Simulation summary

gaseous Si(OH)2(OEt)2 (name: diethoxydihydroxysilane) was studied in G0W0@ωB97X-D3(BJ)//ωB97X-D3(BJ) (remark: not checked against measurements), where its vertical ionization energy from occupied level 17 (counted from the HOMO, degenerate levels as one) equals 20.8 eV, its vertical ionization energy from occupied level 18 (counted from the HOMO, degenerate levels as one) equals 24.2 eV, its vertical ionization energy from occupied level 19 (counted from the HOMO, degenerate levels as one) equals 31.1 eV and its vertical ionization energy from occupied level 20 (counted from the HOMO, degenerate levels as one) equals 32.1 eV.